{"formula": "isolated neutral Na–Al atom pair", "case": "head-on approach along the lowest potential curve found, at the stated c.m. energy", "xc": "scalar-relativistic LDA", "remark": "not checked against measurements", "distance of closest approach (at 1000 eV) [Å]": 0.3438, "distance of closest approach (at 3000 eV) [Å]": 0.2104}
{"formula": "HfCl(OH)(H2O)6²⁺ (aq)", "case": "dodecahedral, S = 0", "xc": "ωB97M-V/SMD//B3LYP-D4 with no outer waters", "Wiberg bond order from Hf to Cl": 0.73, "Wiberg bond order from Hf to hydroxide": 0.91, "lowest Wiberg bond order from Hf to water": 0.31, "highest Wiberg bond order from Hf to water": 0.37}
{"formula": "wurtzite AlN with Ca on 8.33% of the cation sites and Si on 8.33% of the cation sites", "case": "(0001) film at +2% biaxial strain, one quasi-random Al40Ca4Si4N48 cell, single domain", "xc": "r²SCAN+rVV10", "remark": "this method missed its lab check", "piezoelectric constant d33,f of a clamped film (along its normal) [pm/V]": 6.69}
{"formula": "CH4 on clean β-Ga2O3(010)", "case": "molecular adsorption, coverage 0.73 nm⁻²", "xc": "RPBE-D3//r²SCAN+rVV10", "remark": "the surface is metastable, as it has a lower form", "adsorption energy (negative if bound) [eV]": -0.21}
{"formula": "Pd2Si", "sg": "P-62m", "case": "free-standing 0.55 nm thick (0001) film, 3 atomic layers, both faces Pd/Si-terminated and cut 1.75 Å above the next Pd/Si layer, 300 K, current along [1-100]", "xc": "PBEsol + non-self-consistent spin-orbit coupling on rescaled r²SCAN geometries", "remark": "not checked against measurements", "ballistic conductance per width [G₀/nm]": 4.69, "ballistic conductance per cross-sectional area [×10¹⁵ S/m²]": 0.672, "ratio to the bulk's ballistic conductance per area": 1.96, "ratio to the bulk's conductivity (at the same constant relaxation time)": 1.13}
{"formula": "SiO2 (amorphous, OH surface density 4.1/nm²)", "case": "etch step (*O)3SiF + NH3(g) → (*O)2SiF(NH2) + *OH (NH3 breaking the Si-O back bond), at the Si atom initially bonded to one F (1.58 Å) and three O (1.60, 1.61, 1.63 Å), 1.61 Å bond cleaved, 1.45 nm² surface cell", "xc": "HSE06-D3(BJ)//r²SCAN+rVV10 with a CCSD(T) cluster correction", "remark": "r2SCAN+rVV10 missed its lab check on barriers; a higher saddle may lie on the way; one patch of a glass that a learned potential made; one site of one small amorphous model; the reference surface relaxed to a lower form; the surface is metastable, as it has a lower form", "activation barrier (from the adsorbed state) [eV]": 1.18, "transition-state energy (relative to the separated reactants) [eV]": 0.52, "reverse barrier [eV]": 1.14}
{"formula": "cleavage of the In-O bond in In(OH)2(H2O)-OSi(OH)3 (a model cluster for In silicate) by aqueous HF", "case": "3 additional explicit water molecules, 1 M etchant, pathway in which the metal first binds the incoming group", "xc": "ωB97M-V/C-PCM//B3LYP-D4", "remark": "this method missed its lab check; the metal has fewer neighbors than in many solids, so may react far more easily than its film; the metal may hold too few waters; ωB97M-V's barriers on metals are below measured ones; forms with a further bridge, which can be much lower, were left out", "Gibbs energy barrier at 25 °C (largest rise from the reactants or any minimum reached first) [kJ/mol]": 36.0, "log10 of the Eyring rate per bond in s⁻¹ (25 °C, 1 mol/L of etchant)": 6.5}
{"formula": "4H-SiC", "case": "C_i–C_i, 4H polytype, charge +1, spin 1/2, about Cs symmetry, nucleus: Si with 5 C at 1.78 to 2.06 Å and 2 Si at 2.64 Å, 1.78 Å from the atom with the most spin", "xc": "PBEsol on HSE06 geometries", "net spin on the atom (in its Voronoi cell) [electrons]": 0.065}
{"formula": "a-InGaZnO4 at a low density of 5.53 g/cm³", "case": "O atom (bonded to 1 Ga and 3 Zn; 3.80 Å from the defect) at interstitial H (charge +1; as a hydroxyl; nearest metals Zn at 2.5 Å, Ga at 2.5 Å, Zn at 2.5 Å, Ga at 2.7 Å and Zn at 3.0 Å)", "xc": "DFT (r2SCAN)", "remark": "not checked against measurements; a learned potential made the glass; without the cell's charged background, about 0.2 eV higher per unit of positive charge; with the core hole its sign may differ", "initial-state O 1s binding-energy shift (relative to its element's mean in the defect-free film) [eV]": 0.09, "initial-state O 1s binding-energy shift (relative to the same atom without the defect) [eV]": 0.13}
{"formula": "MoF4 adsorbed on the Mo(321) surface", "xc": "detailed balance with unit sticking on RPBE//rev-vdW-DF2", "remark": "the same calculation in rev-vdW-DF2 missed its lab check on binding energies; some starts fell apart, so it may be short-lived", "log10 of the desorption rate constant in s⁻¹ (200 °C)": -18.4, "log10 of the desorption rate constant in s⁻¹ (300 °C)": -11.9, "log10 of the desorption rate constant in s⁻¹ (400 °C)": -7.3}
{"formula": "Cl⁻ formation from gaseous MoOClBr by electron-induced ion-pair dissociation, leaving MoOBr⁺", "xc": "ωB97M-V//ωB97X-D3(BJ)", "remark": "not checked against measurements", "thermochemical threshold energy at 0 K [eV]": 9.00}
{"formula": "amorphous In-Zn oxide (In:Zn = 1:3)", "case": "O atom (neighbours Zn at 1.94 Å (which has 4 O), Zn at 1.98 Å (4 O), Zn at 1.99 Å (5 O), Zn at 2.15 Å (4 O); 3.55 Å from the defect) at an O vacancy (charge 0; the missing O was bonded to 4 Zn; nearest metals Zn at 1.5 Å, Zn at 1.9 Å, Zn at 2.2 Å, Zn at 2.3 Å and Zn at 3.3 Å)", "xc": "LAK ΔSCF on r²SCAN geometries", "remark": "not checked against measurements; a learned potential made the glass; includes a lasting rearrangement of the glass", "core-level O 1s binding-energy shift (relative to its element's mean in the defect-free film) [eV]": -0.20}